Computed values

[HSE06-D3(BJ)//r2SCAN+rVV10 with a ωB97M-V cluster correction] α-cristobalite SiO2(101) at a hydroxyl coverage of 4.9 nm⁻² (one OH per silanol Si), reaction Si-O-H* + Ti(OMe)4 → Si-O-Ti(OMe)3* + MeOH (next cycle's ligand exchange; following O-H* + SiCl4 → O-SiCl3* + HCl and then O-SiCl3* + H2O → O-SiCl2(OH)* + HCl and then O-SiCl2(OH)* + H2O → O-SiCl(OH)2* + HCl and then O-SiCl(OH)2* + H2O → O-Si(OH)3* + HCl; the grafted Si is bonded to one O of the surface), 1.63 nm² supercell (remark: not checked against measurements): adsorption energy before reaction (negative if bound) = -1.19 eV, reaction energy (from the separated reactants to the separated products) = -0.69 eV, reaction energy (from the separated reactants to the adsorbed products, before desorption) = -1.44 eV, desorption energy of the gaseous product = 0.75 eV